Calculated properties

| Crystal | Symmetry | Theory | Result |
|---|---|---|---|
| La2AlSe | No. 63 | r2SCAN+rVV10 | average QTAIM charge of La 1.36 e; average QTAIM charge of Al -1.21 e; average QTAIM charge of Se -1.52 e |
| Ba4Cu | No. 221 | r²SCAN | average QTAIM charge of Ba 0.40 e; average QTAIM charge of Cu -1.59 e |
| RhPdPt2 | No. 123 | r²SCAN | average QTAIM charge of Rh 0.26 e; average QTAIM charge of Pd 0.10 e; average QTAIM charge of Pt -0.18 e |
| C17H18N2O2 | No. 2 | r2SCAN+rVV10 | average QTAIM charge of C 0.24 e; average QTAIM charge of H 0.06 e; average QTAIM charge of O -1.25 e; average QTAIM charge of N -1.27 e |
| TaV6Ru5 | No. 71 | r²SCAN | average QTAIM charge of Ta 0.10 e; average QTAIM charge of V 0.99 e; average QTAIM charge of Ru -1.20 e |
| C16H16O5 | No. 5 | r2SCAN+rVV10 | average QTAIM charge of C 0.27 e; average QTAIM charge of H 0.09 e; average QTAIM charge of O -1.17 e |
| Y6Ir5Ga7 | No. 193 | r²SCAN | average QTAIM charge of Y 1.61 e; average QTAIM charge of Ir -1.72 e; average QTAIM charge of Ga -0.15 e |
| Mg8Pd2In | No. 12 | r²SCAN | average QTAIM charge of Mg 1.34 e; average QTAIM charge of Pd -3.94 e; average QTAIM charge of In -2.83 e |
| V5Co8 | No. 166 | r²SCAN | average QTAIM charge of V 0.74 e; average QTAIM charge of Co -0.46 e |
| C18H18N2O6 | P-1 | r2SCAN+rVV10 | average QTAIM charge of C 0.40 e; average QTAIM charge of H 0.16 e; average QTAIM charge of O -1.22 e; average QTAIM charge of N -1.33 e |
| Y6Ge2BiSe3 | No. 12 | r2SCAN+rVV10 | average QTAIM charge of Y 1.74 e; average QTAIM charge of Ge -2.12 e; average QTAIM charge of Bi -1.69 e; average QTAIM charge of Se -1.51 e |
| Ni8Ga2B | No. 71 | r²SCAN | average QTAIM charge of Ni -0.08 e; average QTAIM charge of Ga 0.39 e; average QTAIM charge of B -0.13 e |
| PtSeO3 | No. 11 | r2SCAN+rVV10 | average QTAIM charge of Pt 0.97 e; average QTAIM charge of Se 2.05 e; average QTAIM charge of O -1.01 e |
| SrCaMnTiO6 | No. 28 | r2SCAN+U | average QTAIM charge of Sr 1.61 e; average QTAIM charge of Ca 1.62 e; average QTAIM charge of Mn 2.02 e; average QTAIM charge of Ti 2.38 e; average QTAIM charge of O -1.27 e |
| Na2LiCdF6 | No. 14 | r²SCAN | average QTAIM charge of Na 0.91 e; average QTAIM charge of Li 0.92 e; average QTAIM charge of Cd 1.63 e; average QTAIM charge of F -0.73 e |
| SrMg2Sn2 | P21/m | r²SCAN | average QTAIM charge of Sr 1.39 e; average QTAIM charge of Mg 1.45 e; average QTAIM charge of Sn -2.15 e |
| Ba2Pd4Sb3P | No. 115 | r²SCAN | average QTAIM charge of Ba 1.30 e; average QTAIM charge of Pd -0.50 e; average QTAIM charge of Sb -0.03 e; average QTAIM charge of P -0.50 e |
| Y4Pt | No. 87 | r²SCAN | average QTAIM charge of Y 0.70 e; average QTAIM charge of Pt -2.82 e |
| Hf2Rh6B | No. 225 | r²SCAN | average QTAIM charge of Hf 1.84 e; average QTAIM charge of Rh -0.64 e; average QTAIM charge of B 0.19 e |
| C12H8CuN4S2 | No. 15 | r2SCAN+rVV10 | average QTAIM charge of Cu 1.17 e; average QTAIM charge of C 0.26 e; average QTAIM charge of N -1.38 e; average QTAIM charge of H 0.11 e; average QTAIM charge of S 0.19 e |
| Ba3Si | No. 62 | r2SCAN+rVV10 | average QTAIM charge of Si -2.17 e |
| Cs2SiOSe2 | C2/m | r2SCAN+rVV10 | average QTAIM charge of Cs 0.81 e; average QTAIM charge of Si 2.81 e; average QTAIM charge of O -1.69 e; average QTAIM charge of Se -1.37 e |
| Ti5Fe3 | P4/mmm | r²SCAN | average QTAIM charge of Ti 0.89 e; average QTAIM charge of Fe -1.45 e |
| TiVWCr | No. 216 | r²SCAN | average QTAIM charge of Ti 1.14 e; average QTAIM charge of V 0.43 e; average QTAIM charge of W -1.34 e; average QTAIM charge of Cr -0.23 e |